DFT results

PBE predicts that Ba2TlSbO6 (Fm-3m) (species: O2, start: crystal) has an energy required to liberate one O2 molecule of 1.74 eV per molecule and a mass of O2 liberated in step 1 per unit mass of starting material of 2.3 %.
r2SCAN+rVV10 predicts that Te8Se (C2) has a density of 6.08 g/cm³, an energy relative to the most stable decomposition products of -2 meV atom⁻¹ and a cohesive energy (E_coh) of 2.53 eV atom⁻¹.
PBEsol gives Ru3LaSi2 (P6/mmm) a ΔHf of -0.64 eV atom⁻¹.
r²SCAN predicts that Zn3Cs2N2S (C2/c) has a net magnetization of 0.00 Bohr magnetons per atom.